According to DD-PBE0 on HSE06 geometries, Y_Hf-Al_Hf in o-hafnia (Pca21) (charge -1, spin 1/2, about C1 symmetry, nucleus: Hf with 7 O at 2.06 to 2.22 Å, 3.58 Å from the atom with the most spin) (remark: this charge is never the stable one; the electron may be partly the host's own) has a net unpaired spin inside the atomic Voronoi polyhedron of -0.001 electrons.

According to HSE06, V_Si-P_Si in zincblende silicon carbide (3C polytype, charge 0, spin 3/2, about Cs symmetry, nucleus: Si with 4 C at 1.83 to 1.92 Å, 4.91 Å from the atom with the most spin, mean of 2 alike) has a net unpaired spin inside the atomic Voronoi polyhedron of 0.007 electrons, a Ns↑ − Ns↓ in the atom's PAW sphere of -0.003 electrons, an atomic p spin population ρp (PAW sphere) of -0.007 electrons and a d-projected spin magnetization within the atom's PAW sphere of 0.010 electrons.